Computed values

1. BaSn$_2$ (Imma): MN15-L electronic DOS in a window of about ±0.2 eV centered on the Fermi energy 0.461 states/eV per atom
2. Pb3ZnS4 (P4/mmm): DFT-PBEsol compression modulus 55 GPa